crystal, space group, case, theory, energy relative to the unstrained cell [meV/atom], "uniaxial stress, positive in tension [GPa]"
ZrSeTe, P-6m2, uniaxially strained by -1% along [11-20], PBE+D3(BJ), 0.343, -0.250